FeCoSi (P-62m)
functional: r²SCAN
v_t (polycrystal): 3.816 km s⁻¹
Debye temperature from elastic wave velocities: 563.5 K

BiAsTe₃ (P2₁/m, monoclinic)
functional: GGA-PBEsol
v_t (polycrystal): 1.388 km s⁻¹
Debye temperature from elastic wave velocities: 145.5 K

Zn₆Sb₃AsO₁₂ (Pc, monoclinic)
functional: r²SCAN
v_t (polycrystal): 1.900 km s⁻¹
Debye temperature from elastic wave velocities: 248.7 K

SrMgHfZrSb₄ (P1̄, triclinic)
functional: PET-OMat-S (machine-learned potential)
v_t (polycrystal): 1.840 km s⁻¹
Debye temperature from elastic wave velocities: 201.5 K